crystal & case & theory & calculated gap of the thin slab with its surface states (before the step) [eV] & highest occupied level of the slab (before the step, relative to vacuum) [eV] & lowest unoccupied level of the slab (before the step, relative to vacuum) [eV] & calculated gap of the thin slab with its surface states (at the transition state) [eV] & calculated gap of the thin slab with its surface states (after the step, with any gaseous product gone) [eV] & highest occupied level of the slab (after the step, with any gaseous product gone, relative to vacuum) [eV] \\
\hline
OH-terminated α-cristobalite SiO$_2$(101) with 4.9 OH nm⁻² as single silanols & reaction O-H* + SiH3(NEt2) → O-SiH3* + HNEt2 (first ligand exchange), 1.63 nm² supercell & HSE06-D3(BJ)//r²SCAN+rVV10 & 7.75 & -9.19 & -1.44 & 6.65 & 7.59 & -8.89 \\